formula & space group & system & functional & remark & result & experiment \\
\hline
NiPt & Pm-3m & - & GGA-PBEsol & - & crystal density 16.54 g cm⁻³; ⟨dNN⟩ 2.548 Å; length of lattice vector a 2.943 Å; mean distance d_avg of the 8 nearest atoms from the Pt site 2.548 Å & - \\
ordered SnSi0.5Ge1.5N4 & Cm, monoclinic & - & GGA-PBEsol & - & crystal density 6.563 g cm⁻³; ⟨dNN⟩ 1.946 Å; length of lattice vector a 10.29 Å; unit cell dimension b 5.943 Å; lattice parameter c 6.001 Å; lattice angle β of the conventional cell 124.8 ° & - \\
fluorite-type CoSi2 & Fm-3m, cubic & (001) biaxial strain, ε = -1.5% & GGA-PBEsol & - & crystal density 5.117 g cm⁻³; ⟨dNN⟩ 2.298 Å; shortest bond length from Co to its first coordination sphere 2.298 Å; longest Co–X distance (X = first-shell neighbor) 2.298 Å; out-of-plane strain normal to (001) 1.919 % & unstrained CoSi2 (cubic, Fm-3m): density = 4.954 g/cm³ \\
MgMn5S3Se3 & P3m1, trigonal & - & GGA-PBE & - & crystal density 3.597 g cm⁻³; ⟨dNN⟩ 2.481 Å; length of lattice vector a 4.112 Å; lattice parameter c 19.93 Å; mean distance d_avg of the 4 nearest atoms from the Mn site 2.517 Å & - \\
MgPbO2 & P4mm & - & PBE+D3(BJ) & - & crystal density 6.521 g cm⁻³; ⟨dNN⟩ 2.105 Å; length of lattice vector a 3.998 Å; lattice parameter c 4.199 Å; mean distance d_avg of the 4 nearest atoms from the Pb site 2.351 Å & - \\
rock-salt TiN & Fm-3m, cubic & (001) biaxial strain, ε = +0.75% & GGA-PBEsol & - & crystal density 5.458 g cm⁻³; ⟨dNN⟩ 2.096 Å; shortest bond length from Ti to its first coordination sphere 2.096 Å; longest Ti–X distance (X = first-shell neighbor) 2.119 Å; out-of-plane strain normal to (001) -0.330 % & unstrained TiN (Fm-3m): density = 5.43 g/cm³ (theoretical (fully dense) value) \\
PbSi2C2Sn & P3m1, trigonal & - & GGA-PBEsol & - & crystal density 6.503 g cm⁻³; ⟨dNN⟩ 2.096 Å; length of lattice vector a 3.248 Å; lattice parameter c 11.35 Å; mean distance d_avg of the 3 nearest atoms from the Pb site 3.178 Å & - \\
ordered Ga0.75Al0.25As & P-4m2, tetragonal & - & GGA-PBEsol & doubtful & crystal density 4.885 g cm⁻³ & - \\
AlNbO4 & P21, monoclinic & - & GGA-PBE & - & crystal density 4.320 g cm⁻³; ⟨dNN⟩ 1.848 Å; length of lattice vector a 3.620 Å; unit cell dimension b 4.777 Å; lattice parameter c 8.286 Å; lattice angle β of the conventional cell 99.42 ° & - \\
KMgNdHg & F-43m, cubic & - & GGA-PBEsol & - & crystal density 5.537 g cm⁻³; ⟨dNN⟩ 3.413 Å; length of lattice vector a 7.882 Å; mean distance d_avg of the 8 nearest atoms from the K site 3.413 Å & - \\
Ga5InAsSb5 & Pmm2 & - & GGA-PBEsol & - & crystal density 5.561 g cm⁻³; ⟨dNN⟩ 2.625 Å; length of lattice vector a 4.317 Å; unit cell dimension b 4.328 Å; lattice parameter c 18.33 Å; mean distance d_avg of the 4 nearest atoms from the In site 2.715 Å & - \\
Cr2OSe & P-4m2 & spins alternating (110) planes & DFT-LDA & - & crystal density 5.661 g cm⁻³; ⟨dNN⟩ 2.033 Å & - \\
Sc2BiO4I & P4/mmm, tetragonal & - & GGA-PBEsol & - & crystal density 5.383 g cm⁻³; ⟨dNN⟩ 2.201 Å; length of lattice vector a 3.904 Å; lattice parameter c 9.914 Å; mean distance d_avg of the 2 nearest atoms from the I site 2.830 Å & - \\
Sb & P6/mmm, hexagonal & - & GGA-PBEsol & - & crystal density 7.252 g cm⁻³; ⟨dNN⟩ 3.055 Å; length of lattice vector a 3.246 Å; lattice parameter c 3.055 Å; mean distance d_avg of the 8 nearest atoms from the Sb site 3.198 Å & Sb (hex, R-3m): density = 6.697 g/cm³ \\
NiIn2 & I4/mmm, tetragonal & - & GGA-PBE & - & crystal density 8.132 g cm⁻³; ⟨dNN⟩ 2.760 Å; length of lattice vector a 3.146 Å; lattice parameter c 11.90 Å; mean distance d_avg of the 12 nearest atoms from the Ni site 2.888 Å & - \\
Nb2RuPt & P4/mmm & - & r²SCAN & - & crystal density 12.49 g cm⁻³; ⟨dNN⟩ 2.769 Å; length of lattice vector a 2.878 Å; lattice parameter c 7.734 Å; mean distance d_avg of the 12 nearest atoms from the Pt site 2.882 Å & - \\
Ni4N & P-43m & -1% biaxial strain in the (001) plane & GGA-PBEsol & - & crystal density 8.018 g cm⁻³; ⟨dNN⟩ 1.735 Å; shortest bond length from N to its first coordination sphere 1.735 Å; longest N–X distance (X = first-shell neighbor) 1.735 Å; out-of-plane strain normal to (001) 1.921 % & - \\
Nb3WSi2 & C2, monoclinic & - & GGA-PBE & - & crystal density 9.011 g cm⁻³; ⟨dNN⟩ 2.586 Å; length of lattice vector a 7.975 Å; unit cell dimension b 6.121 Å; lattice parameter c 7.963 Å; lattice angle β of the conventional cell 100.4 ° & - \\
K2WCl6 & Fm-3m & - & GGA-PBEsol & - & crystal density 3.519 g cm⁻³; ⟨dNN⟩ 2.589 Å; length of lattice vector a 9.641 Å; mean distance d_avg of the 6 nearest atoms from the W site 2.355 Å & a = 9.88 Å (K2PtCl6 type) \\
cubic GaAs & - & - & DFT-LDA & - & crystal density 5.433 g cm⁻³; ⟨dNN⟩ 2.431 Å; length of lattice vector a 5.613 Å; mean distance d_avg of the 4 nearest atoms from the As site 2.431 Å & density = 5.35 g/cm³ (zincblende, 300 K), a = 5.65 Å (unstrained) \\
LiTaO3 & R-3c, rhombohedral & - & GGA-PBE & - & crystal density 7.202 g cm⁻³; ⟨dNN⟩ 1.990 Å; length of lattice vector a 5.224 Å; lattice parameter c 13.81 Å; mean distance d_avg of the 6 nearest atoms from the Ta site 1.997 Å & a = 5.22, c = 13.763 Å (trigonal); LiTaO3 (trigonal (3m), R3c): density = 7.46 g/cm³ (single crystal) \\
P3Se2S & P-3m1, trigonal & - & GGA-PBEsol & - & crystal density 4.495 g cm⁻³; ⟨dNN⟩ 2.576 Å; length of lattice vector a 3.645 Å; lattice parameter c 9.081 Å; mean distance d_avg of the 6 nearest atoms from the P site 2.593 Å & - \\
Li5AuCl6 & C2/m, monoclinic & - & DFT-LDA & - & crystal density 3.651 g cm⁻³; ⟨dNN⟩ 2.383 Å; length of lattice vector a 18.61 Å; unit cell dimension b 3.553 Å; lattice parameter c 6.297 Å; lattice angle β of the conventional cell 103.9 ° & - \\
PbSi & Pm-3m, cubic & - & GGA-PBE & - & crystal density 8.114 g cm⁻³; ⟨dNN⟩ 3.151 Å; length of lattice vector a 3.638 Å; minimum distance from Pb to any other atom 3.151 Å & - \\